Ca4Al3Si (Pmm2, no. 25) was studied in r²SCAN, where its V_zz at the Si nucleus equals 0.76 ×10²¹ V/m² and its asymmetry parameter η of the Si EFG tensor equals 0.90.
Within r²SCAN, Ni3Zn (I4/mmm, no. 139) is found to have a V_zz at the Zn nucleus of -0.36 ×10²¹ V/m², an asymmetry parameter η of the Zn EFG tensor of 0.00, an unsigned quadrupole coupling constant (QCC) of Zn of 1.05 MHz and a highest pure quadrupole resonance frequency of zinc of 0.315 MHz.